Simulation summary

Formula  Symmetry  System  Method  Remark  Result
Ge-I  -  B–Sn defect pair (B_Ge–Sn_Ge), at the measured lattice, charge -1, atom: Sn with 1 B at 2.30 Å and 3 Ge at 2.61 Å, part of the defect  r²SCAN ΔSCF  such values missed their lab check, which had only other elements; one k-point can split like atoms by about 0.3 eV  Sn 3d BE shift referenced to the tin-on-germanium defect with charge 0 -0.28 eV; initial-state term of ΔEB(Sn 3d) (reference: Sn on the Ge site, defect charge 0) -0.31 eV; final-state component of the Sn 3d CLS (vs. Sn_Ge with q = 0) 0.03 eV
orthorhombic Hf0.5Zr0.5O2(100) on amorphous SiO2  -  O atom (bonded to 1 Si at 1.61 Å and 1 Hf at 2.10 Å with an angle of 128°; 4.9 Å from the defect's centre; 0.7 Å into the amorphous SiO2 from the interface) at an O vacancy (charge 0; 0.4 Å into the orthorhombic Hf0.5Zr0.5O2 from the interface) in a stack  HSE  one small model of the interface; the alloy is an ordered stand-in  ground-state intrinsic atomic orbital (IAO) charge on the oxygen atom -0.89 e
zinc-blende GaP  F-43m  Ta on Ga's site, neutral, 2 unpaired electrons  GGA-PBEsol  from a small supercell, whose images affect the defect strongly  Ta self-force constant (same in all directions) 17.7 eV/Å²
amorphous In-Zn mixed oxide with a molar In-to-Zn ratio of 1:1  -  In atom (bonded to 5 O; to 6 O without the defect; 2.38 Å from the defect) at an O vacancy (charge +2; the missing O was bonded to 3 In and 1 Zn; nearest metals Zn at 2.1 Å, In at 2.4 Å, In at 2.6 Å, In at 2.7 Å and Zn at 2.8 Å)  r²SCAN  such values missed their lab check, which had only other elements; a learned potential made the glass  quadrupole coupling constant C_Q of ¹¹⁵In -123 MHz; η (EFG) 0.65
6-layer stack of BN in Ab Bc Ab Bc Ab Bc stacking  -  stacking listed bottom to top, anions in uppercase  HSE06 on r²SCAN+rVV10 geometries  not checked against measurements  calculated bandgap energy 5.7 eV
gaseous ZnEt(OEt)  -  name: ethoxo(ethyl)zinc  binary-encounter-Bethe (BEB) theory on Hartree-Fock orbitals with an ωB97M-V threshold  not checked against measurements  total electron-impact ionization cross section at 70 eV 15.0 Å²; total electron-impact ionization cross section at 100 eV 14.9 Å²; total electron-impact ionization cross section at 200 eV 12.4 Å²; total electron-impact ionization cross section at 500 eV 7.65 Å²; total electron-impact ionization cross section at 1000 eV 4.78 Å²
α-cristobalite SiO2(101) with 4.9 single silanols per nm²  -  etch step (*O)3Si(OH) + HBr(g) → (*O)3SiBr + H2O(g) (HBr replacing OH), 1.63 nm² cell  transition-state theory on r²SCAN+rVV10  this method missed its lab check on barriers  log10 of the rate of passing over the activation barrier in s⁻¹ per available site, gas reactant at 1 Torr, 25 °C -10.5; log10 of the rate of passing over the activation barrier in s⁻¹ per available site, gas reactant at 1 Torr, 250 °C -5.0; log10 of the rate of passing over the activation barrier in s⁻¹ per available site, gas reactant at 1 Torr, 600 °C -1.9; log10 of the rate constant (s⁻¹) from the adsorbed state at 25 °C -6.3; log10 of the rate constant (s⁻¹) from the adsorbed state at 250 °C 1.8; log10 of the rate constant (s⁻¹) from the adsorbed state at 600 °C 6.2
bare Co(0001)  -  bis(ethylcyclopentadienyl)ruthenium adsorbed on a full inhibitor layer of acetylacetone (enol) (bound by Hacac → C5H7O2* + ½ H2; 2.7 per nm²), less one molecule per cell,, 1.47 nm² cell  r²SCAN+rVV10  not checked against measurements  adsorption energy of the intact molecule, negative when bound -1.01 eV